{"formula": "hexagonal-diamond Ge", "sg": "P63/mmc", "case": "+1% uniaxial strain along [1-100]", "xc": "Tersoff (force field)", "ΔE vs. the undeformed cell [meV atom⁻¹]": 1.004, "σ_uniaxial (tensile > 0) [GPa]": 1.419}
{"formula": "yttrium gallium fluoride (YGaF6)", "sg": "Fm-3m, No. 225", "case": "-1% biaxial strain in the (001) plane", "xc": "r2SCAN", "ΔE vs. the undeformed cell [meV atom⁻¹]": 2.834, "average in-plane stress (σxx + σyy)/2 (tensile > 0) [GPa]": -2.797}